DFT results

Formula, Space group, Theory, Result
Mg₂ZnP₂, "Ibca, #73", DFT (r2SCAN), density 2.87 g/cm³; energy above competing phases 32 meV/atom; cohesive energy 2.96 eV/atom
Sr₂MnSnO₆, "Fm3̄m, #225", derived from the RPA on the spins' coupling (on r2SCAN+U's orbitals), lead of the best antiparallel order over parallel spins by the RPA 13 meV per magnetic atom